| Compound | Symmetry | Case | Method | Remark | Calculated energy band gap [eV] |
|---|---|---|---|---|---|
| SO2 | P212121 | at 4 GPa | HSE06+D3(BJ) | - | 3.71 |
| Cd2ScPd2 | C2/m | - | PBEsol | - | 0.00 |
| Pt2Mo-type VNi2 | - | +1.6% biaxial strain in the (010) plane | r2SCAN | - | 0.00 |
| InAl2NSb2 | Cm | - | rev-vdW-DF2 | - | 0.00 |
| CaP3 | C2/m | on the lattice of BaP3 | sX-LDA | - | 1.02 |
| Mn2CoSn | F-43m | -1.2% uniaxial strain along [111] | PBEsol | doubtful | 0.00 |
| ordered ZnSe0.25Te0.75 | Pmm2 | - | N12 | - | 1.11 |
| LaHfNi | P4/nmm | - | PBEsol | - | 0.00 |